Calculations on Nb1 P2 V1 (P-3m1) with HSEsol yield a near-Fermi-level density of states (DOS, window half-width ≈ 0.2 eV) of 0.364 states/eV per atom and a Fermi-surface average of v$_{F}$ of 3.337 10⁵ m/s.
With HSE03, we obtain for Ca1 N4 Sr1 (C2) (uniaxial strain ∥ [010]: +2%) a near-Fermi-level density of states (DOS, window half-width ≈ 0.2 eV) of 0.406 states/eV per atom, an E$_{strain}$ of 0.972 meV atom⁻¹ and a σ (uniaxial, tension positive) of 1.099 GPa.
Calculations on HfNbC (Pmn21) with BEEF-vdW yield a near-Fermi-level density of states (DOS, window half-width ≈ 0.2 eV) of 0.410 states/eV per atom.
With TM, we obtain for Cu2 Rh1 Sc1 (P4/mmm) a near-Fermi-level density of states (DOS, window half-width ≈ 0.2 eV) of 0.200 states/eV per atom.